Simulation summary

crystal  symmetry  functional  result
Ca2In7Sn2  C2/m  DFT (r2SCAN)  real part of the dielectric function at 633 nm -24; optical dielectric constant (imaginary part, 633 nm) 21
fcc Pa  -  DFT (r2SCAN)  real part of the dielectric function at 633 nm -17; optical dielectric constant (imaginary part, 633 nm) 39
In3Ga8Al3  Immm  DFT (r2SCAN)  nearest-neighbour Ga–Ga distance 2.62 Å; nearest-neighbour Ga–Al distance 2.74 Å; nearest-neighbour In–Ga distance 3.09 Å
La2Pd4SnGe3  P-4m2  DFT (r2SCAN)  D(EF) with spin-orbit interaction 0.60 per eV per atom